Simulation summary

Crystal	Symmetry	Case	Method	Remark	Result
SnIn2CaTe4	P2/m, #10	neutral point defect Sn_i, supercell size: 32 atoms	DFT-HSE06	-	density of states N(E) averaged over approximately EF ± 0.4 eV 0.312 states/eV per atom
Sr3IrO6	P21/c	neutral O vacancy (site 3 of 3), 40-atom cell	HSE12	not the ground state; doubtful	calculated largest energy gap near the Fermi level 0.780 eV
PtNi3Si4	P21/m	(010) surface, 8.5 Å film	DFT-PBEsol	-	surface energy 1.92 J/m^2
ZnIr2Cr	P4/mmm, #123	neutral point defect Zn_Cr, 32-atom host supercell, chemical potentials taken from the elemental phases	DFT-PBEsol	-	E_f 1.10 eV
BiAu2Y2	P4/mbm, #127	(1 0 0) facet, film 7.9 angstroms in thickness	DFT-HSE06	-	E_vac − EF 3.73 eV
VHf2Ba3O9	P-3m1, #164	neutral vanadium self-interstitial, supercell size: 30 atoms	DFT-PBEsol	doubtful	density of states N(E) averaged over approximately EF ± 0.4 eV 0.241 states/eV per atom
PbCaTe2	P4/mmm, #123	-	MACE-MPA-0 (machine-learned potential)	-	VRH shear modulus G 21.44 GPa; aggregate Young's modulus Y (VRH) 53.87 GPa; C11 62.16 GPa; C12 33.34 GPa; C13 14.28 GPa; C33 83.53 GPa
Hf5VRu4	P4/mmm	(110) surface, 6.8 Å film	DFT-r2SCAN	-	magnetic moment per atom 0.32 Bohr magnetons per atom
Ag3O4	P21/c	(010) surface, 13.8 Å film	vdW-DF-C09	-	surface energy 1.21 J/m^2
LaCN2F	-	film, in (110) orientation,, film thickness ~13 Å, plane indexed on the ordered lattice, Cl replacing the outermost F atoms	DFT-HSE06	-	VBM depth below vacuum 6.93 eV
Ni2ScSb	P63/mmc, #194	(10-10) facet, film 3.6 angstroms in thickness	r²SCAN+rVV10	-	surface energy 2.15 J/m^2
Ba2KSbO	C2/m, #12	-	DFT-r2SCAN	-	V/N 30.8 Å³/atom